PET-MAD-S 1.6 (machine-learned potential) gives CdHf3N4 in #221 a bulk modulus of 237 GPa.
PET-MAD-S 1.6 (machine-learned potential) predicts that BeCdSe2 in Pmn21 (remark: without LO-TO splitting) has a highest zone-center phonon of 511 cm⁻¹.
GW (G0W0@HSE06) gives B2AsSb in R3m a calculated smallest direct gap of 2.368 eV.
HISS gives Cu2InAlSe3S in #1 (remark: without LO-TO splitting) a highest zone-center phonon of 420 cm⁻¹.
r²SCAN+SOC predicts that Ta3ZrC4 in #47 has a formation energy of -0.83 eV per atom.
GFN1-xTB (tight binding) gives In5P4Sb in I-4m2 (-2% biaxial strain in the (001) plane) (remark: without LO-TO splitting) a highest zone-center phonon of 357 cm⁻¹.
DFT-r2SCAN predicts that Pb2Ge2STe3 in #160 has a calculated band gap of 0.90 eV.
DFT-HSE06 predicts that HfIrCuAl in F-43m (remark: without LO-TO splitting) has a highest zone-center phonon of 255 cm⁻¹.
DFT-PBEsol gives MgRuGa in #47 a formation energy of -0.19 eV per atom.
r²SCAN+SOC predicts that ordered AgSi0.5Sn0.5 in #123 (at the lattice parameters of Ag2GaSn) (remark: doubtful) has a mean Fermi velocity of 11.09 10⁵ m/s.
DFT-PBEsol gives Sc6As2PSe3 in #12 (uniaxially strained by -1.2% along [100]) a volume of 19.2 Å³ per atom.
vdW-DF3-opt1 predicts that MgZnZr2Rh2 in Imma has a volume of 16.8 Å³ per atom.
DFT-HSE06 gives LaSc3 in #65 a volume of 27.9 Å³ per atom.
optB88-vdW gives PbSe2 in #140 a volume of 28.7 Å³ per atom.
DFT-r2SCAN gives MgGeN2 in #156 (remark: without LO-TO splitting) a highest zone-center phonon of 833 cm⁻¹.
SCAN0 gives MgAl2O4 spinel in #227 (-2.4% biaxial strain parallel to (111)) a calculated smallest direct gap of 8.668 eV.